First-principles data

formula & case & theory & remark & stable charge across the gap of Si0.75Ge0.25 [e] \\
\hline
Si dangling bond (backed by three O) with Sb in place of the Si near the interface of SiO2 on Si0.75Ge0.25(110) strained to Si & distance from interface 2 into the amorphous SiO2: 4.3 Å & HSE06 & one site in one model; shallow levels aren't counted & 0.00 \\